Calculated properties

Task: estimate the r²SCAN+rVV10 result for a freestanding TiS₃ monolayer with one inner S atom replaced by Cl (remark: depends on the cell's size; a carrier spreads over the cell; such values missed their lab check).
Answer: (1+/0) thermodynamic transition level above the valence band edge 0.20 eV, (1+/0) thermodynamic transition level below the conduction band edge 0.32 eV and vacuum-referenced (+1/0) charge transition level -5.39 eV

Task: estimate the HSE06 result for a substitutional iridium impurity at the gallium site in gallium phosphide (GaP) (remark: spin-orbit coupling matters here, and is left out; less sure for a partly filled d or f shell).
Answer: (1+/0) thermodynamic transition level above the valence band edge 0.53 eV, (1+/0) thermodynamic transition level below the conduction band edge 1.73 eV, (0/1-) thermodynamic transition level above the valence band edge 1.34 eV, (0/1-) thermodynamic transition level below the conduction band edge 0.92 eV, (1-/2-) thermodynamic transition level above the valence band edge 1.77 eV and (1-/2-) thermodynamic transition level below the conduction band edge 0.49 eV

Q: What does r²SCAN with HSE06 band edges give for the nickel interstitial in ordered Ga₀.₂₅Al₀.₇₅P in P4̄3m (ordered phase of the alloy) (remark: a lower state may be missing; less sure for a partly filled d or f shell)?
A: The (1+/0) thermodynamic transition level above the valence band edge is 0.70 eV and the (1+/0) thermodynamic transition level below the conduction band edge is 1.61 eV.

Task: estimate the DD-r²SCAN result for a substitutional aluminum impurity at the tin site in rutile tin dioxide (spin-polarized, total moment 1 μB at charge state 0 and 0 μB at charge state -1).
Answer: (0/1-) thermodynamic transition level above the valence band edge 1.42 eV and (0/1-) thermodynamic transition level below the conduction band edge 2.56 eV

Task: estimate the HISS result for a substitutional copper impurity at the boron site in zinc-blende boron arsenide (spin-polarized, total moment 2 μB at charge state 0 and 1 μB at charge state -1) (remark: the spin is unsure; this method missed its lab check).
Answer: (0/1-) thermodynamic transition level above the valence band edge 0.52 eV and (0/1-) thermodynamic transition level below the conduction band edge 1.63 eV

Task: estimate the HISS result for a substitutional germanium impurity at the zinc site in zinc telluride (ZnTe) (spin-polarized, total moment 0 μB at charge state +2 and 1 μB at charge state +1) (remark: this method missed its lab check).
Answer: (2+/1+) thermodynamic transition level above the valence band edge 0.72 eV and (2+/1+) thermodynamic transition level below the conduction band edge 1.91 eV

Q: What does HSE06 give for a pair made of a substitutional nitrogen impurity at the oxygen site and the fluorine interstitial in quartz (silica) in P3₂21 (spin-polarized, total moment 1 μB at charge state +1 and 0 μB at charge state 0)?
A: The (1+/0) thermodynamic transition level above the valence band edge is 1.70 eV and the (1+/0) thermodynamic transition level below the conduction band edge is 6.12 eV.

Task: estimate the HISS result for a substitutional lithium impurity at the aluminum site in aluminum nitride (AlN) (total magnetic moment 3 μB for q = +1 and 2 μB for q = 0, metastable configuration at q = 0) (remark: the spin is unsure; this method missed its lab check).
Answer: (1+/0) thermodynamic transition level above the valence band edge 0.96 eV and (1+/0) thermodynamic transition level below the conduction band edge 5.66 eV

Q: What does r²SCAN give for Be on Si's site next to F on C's site in 4H-SiC in P63mc (in its lowest form at each charge) (remark: not checked against measurements)?
A: The (1+/1-) thermodynamic transition level above the valence band edge is 1.56 eV, the pressure coefficient of the (+1/-1) transition level relative to the valence band maximum is 2 meV/GPa and the pressure coefficient of EC − ε(+1/-1) is 0 meV/GPa.

Q: What does DD-RSH-CAM give for Hf on In's site in InAl3As4 in P-43m (an ordered alloy) (remark: spin-orbit coupling matters here, and is left out; less sure for a partly filled d or f shell; this method missed its lab check)?
A: The (1+/0) thermodynamic transition level above the valence band edge is 1.73 eV and the (1+/0) thermodynamic transition level below the conduction band edge is 0.53 eV.

Q: What does DD-r²SCAN give for a pair made of a substitutional scandium impurity at the hafnium site and the hydrogen interstitial in ordered Hf₀.₅Zr₀.₅O₂ in Pc (chemically ordered alloy, most stable configuration at every charge state) (remark: not checked against measurements)?
A: The (1+/0) thermodynamic transition level above the valence band edge is 0.94 eV, the pressure coefficient of the (+1/0) transition level relative to the valence band maximum is -4 meV/GPa and the pressure coefficient of EC − ε(+1/0) is 17 meV/GPa.

Task: estimate the DD-r²SCAN result for a pair made of a sulfur substitutional and an antimony substitutional in silicon (Si) (lowest-energy configuration for each charge state).
Answer: (1+/0) thermodynamic transition level above the valence band edge 0.97 eV, pressure coefficient of the (+1/0) transition level relative to the valence band maximum -6 meV/GPa and pressure coefficient of EC − ε(+1/0) -11 meV/GPa

Task: estimate the HISS result for a pair made of a substitutional carbon impurity at the oxygen site and a substitutional silicon impurity at the hafnium site in monoclinic hafnium oxide (4-fold Hf-coordinated O site, mean distance 2.20 Å, total magnetic moment 1 μB for q = +1 and 0 μB for q = 0) (remark: it has rearranged away from the named sites; one charge is never the lowest (negative U); this method missed its lab check).
Answer: (1+/0) thermodynamic transition level above the valence band edge 4.28 eV and (1+/0) thermodynamic transition level below the conduction band edge 2.29 eV

Q: What does HISS give for Li on Ga's site next to Mg on Ga's site in wurtzite GaN in P63mc (net spin 1 μB at charge 0 and 2 μB at charge -1, in a metastable form at charge 0) (remark: may be a broken-symmetry spin state; this method missed its lab check)?
A: The (0/1-) thermodynamic transition level above the valence band edge is 0.76 eV and the (0/1-) thermodynamic transition level below the conduction band edge is 3.30 eV.

Q: What does DD-RSH-CAM give for the silver interstitial in β-silicon nitride (remark: a lower state may be missing; less sure for a partly filled d or f shell; a charge may not be stable; this method missed its lab check)?
A: The (1+/0) thermodynamic transition level above the valence band edge is 5.32 eV, the (1+/0) thermodynamic transition level below the conduction band edge is 1.55 eV, the (0/1-) thermodynamic transition level above the valence band edge is 5.56 eV and the (0/1-) thermodynamic transition level below the conduction band edge is 1.31 eV.

Q: What does HSE06 give for a substitutional vanadium impurity at the aluminum site in ordered In₀.₅Al₀.₅P in P4̄m2 (remark: less sure for a partly filled d or f shell; this method missed its lab check)?
A: The (0/1-) thermodynamic transition level above the valence band edge is 1.54 eV and the (0/1-) thermodynamic transition level below the conduction band edge is 0.73 eV.

Task: estimate the r²SCAN with HSE06 band edges + a polaron self-interaction correction result for a substitutional barium impurity at the silicon site in zirconium silicate (ZrSiO₄) in I4₁/amd (remark: a charge may not be stable; the host's gap may be too narrow; the carriers probably lie mostly on the host's atoms).
Answer: (0/1-) thermodynamic transition level above the valence band edge 2.79 eV, (0/1-) thermodynamic transition level below the conduction band edge 3.65 eV, (1-/2-) thermodynamic transition level above the valence band edge 2.94 eV and (1-/2-) thermodynamic transition level below the conduction band edge 3.51 eV

Task: estimate the DD-RSH-CAM + a hydrogenic model with r²SCAN's band mass result for a substitutional aluminum impurity at the magnesium site in ordered Mg₀.₅Zn₀.₅O in Pmc2₁ (ordered phase of the alloy) (remark: the host's gap may be too wide; this method missed its lab check).
Answer: (1+/0) thermodynamic transition level above the valence band edge 5.65 eV and (1+/0) thermodynamic transition level below the conduction band edge 0.08 eV

Task: estimate the r²SCAN+rVV10 + spin-orbit coupling result for P on W's site in free-standing monolayer 2H-WSe2 (remark: such values missed their lab check).
Answer: (1+/0) thermodynamic transition level above the valence band edge -0.16 eV, (1+/0) thermodynamic transition level below the conduction band edge 1.57 eV, vacuum-referenced (+1/0) charge transition level -5.25 eV, (0/1-) thermodynamic transition level above the valence band edge 0.68 eV, (0/1-) thermodynamic transition level below the conduction band edge 0.73 eV and vacuum-referenced (0/-1) charge transition level -4.41 eV

Task: estimate the r²SCAN with HSE06 band edges + a polaron self-interaction correction result for a substitutional barium impurity at the indium site in ordered In₀.₁₂₅Al₀.₈₇₅N in Cm (ordered phase of the alloy) (remark: the host's gap may be too narrow; this method missed its lab check).
Answer: (0/1-) thermodynamic transition level above the valence band edge 2.02 eV and (0/1-) thermodynamic transition level below the conduction band edge 2.51 eV

Q: What does DD-PBE0 on r²SCAN geometries give for an extra Sr atom in amorphous phosphosilicate with eight Si per P (average of the lowest-energy sites of the cells) (remark: not checked against measurements; the glass is a bond-switching model; a charge between them is left out, as it didn't stay on the guest)?
A: The (2+/0) thermodynamic transition level above the valence band edge is 6.15 eV.

Q: What does r²SCAN+rVV10 with HSE06 band edges give for Re on Mg's site in MgZnSe2 in P-4m2 (an ordered alloy) (remark: spin-orbit coupling matters here, and is left out; less sure for a partly filled d or f shell; the host's gap may be too narrow)?
A: The (2+/1+) thermodynamic transition level above the valence band edge is 0.97 eV and the (2+/1+) thermodynamic transition level below the conduction band edge is 1.98 eV.

Task: estimate the r²SCAN result for a pair made of a substitutional beryllium impurity at the gallium site and a gallium monovacancy in gallium arsenide (GaAs) (spin-polarized, total moment 2 μB at charge state -2 and 1 μB at charge state -3) (remark: the pair isn't bound at some charges; this method missed its lab check).
Answer: (2-/3-) thermodynamic transition level above the valence band edge 0.53 eV and (2-/3-) thermodynamic transition level below the conduction band edge 0.43 eV

Task: estimate the r²SCAN result for O_i in a-In-Ga-Zn-O (In:Ga:Zn = 2:1:3) (at a site where it rests at charge 0 as a peroxide ion, with O bonded to Zn at 1.95 Å, Zn at 2.13 Å, In at 2.24 Å, and O bonded to Zn at 2.02 Å, Ga at 2.16 Å, Zn at 2.47 Å) (remark: a learned potential made the glass; not checked against measurements, and a related check on crystals missed; one site in one model).
Answer: (0/2-) thermodynamic transition level above the valence band edge 0.45 eV